Computed values

Formula	Space group	Case	Method	Result
antiperovskite PdCu3N	-	Pt substitutional on Pd (Pt(Pd)), substituted fraction x = 1/8	hybrid DFT (HSE06)	near-Fermi-level density of states (DOS, window half-width ≈ 0.4 eV) 0.061 states/eV per atom
BaGeTe3	P-1	-	DFT (PBEsol)	mean atomic volume 36 Å^3/atom